Formula, Space group, Case, Functional, Remark, Result
CaYAl8, Cmmm, +2.4% uniaxial strain along [010], DFT (LDA), -, "near-Fermi-level density of states (DOS, window half-width ≈ 0.2 eV) 0.449 states/eV per atom; total energy per atom referenced to zero strain 2.713 meV/atom; stress along the uniaxial loading direction (positive for tension) 2.138 GPa"
GeSnC₂, R3m, -, DFT-r2SCAN, -, "near-Fermi-level density of states (DOS, window half-width ≈ 0.2 eV) 0.149 states/eV per atom"
Ir₃NiSi₄, R3, -, DFT-PBE, -, "near-Fermi-level density of states (DOS, window half-width ≈ 0.2 eV) 0.298 states/eV per atom"
BiVSe₄, P6̄m2, -, PBE+D3(BJ), -, "near-Fermi-level density of states (DOS, window half-width ≈ 0.2 eV) 0.541 states/eV per atom; spin polarization ratio near the Fermi energy -7.20 %; largest on-site spin moment 0.995 μB"
WReTe₄, P6̄m2, at 1 GPa, rVV10, "doubtful: the cells may be in different spin or electronic states, so their differences needn't come from the stated change", "near-Fermi-level density of states (DOS, window half-width ≈ 0.2 eV) 0.508 states/eV per atom"
HfNbC2, P-6m2, -, DFT-PBE, -, "near-Fermi-level density of states (DOS, window half-width ≈ 0.2 eV) 0.695 states/eV per atom; avg. Fermi velocity v_F 2.984 10⁵ m/s"
NbTeF2, P4/mmm, +2.4% biaxial strain in the (001) plane, DFT-r2SCAN, -, "near-Fermi-level density of states (DOS, window half-width ≈ 0.2 eV) 0.653 states/eV per atom; avg. Fermi velocity v_F 4.139 10⁵ m/s; total energy per atom referenced to zero strain 16.39 meV/atom; avg. in-plane stress (+ = tension) 4.877 GPa"
Pt₃CuAl₄, R3, -, DFT (LDA), -, "near-Fermi-level density of states (DOS, window half-width ≈ 0.2 eV) 0.237 states/eV per atom"
CrTaS₄, P6̄m2, +3% biaxial strain in the (0001) plane, DFT (LDA), -, "near-Fermi-level density of states (DOS, window half-width ≈ 0.2 eV) 0.542 states/eV per atom"
Sr₂TiNbO₆, P4/mmm, -1.6% biaxial strain in the (110) plane, DFT-PBEsol, -, "near-Fermi-level density of states (DOS, window half-width ≈ 0.2 eV) 0.185 states/eV per atom; total energy per atom referenced to zero strain 7.327 meV/atom; avg. in-plane stress (+ = tension) -5.845 GPa"
CoRu₂Cu, P6̄m2, -, DFT-PBE, -, "near-Fermi-level density of states (DOS, window half-width ≈ 0.2 eV) 1.003 states/eV per atom; avg. Fermi velocity v_F 3.662 10⁵ m/s; spin polarization ratio near the Fermi energy 14.92 %; largest on-site spin moment 1.226 μB"
Cr2CoPd, P4/mmm, -, PW91, doubtful, "near-Fermi-level density of states (DOS, window half-width ≈ 0.2 eV) 1.209 states/eV per atom; avg. Fermi velocity v_F 2.339 10⁵ m/s"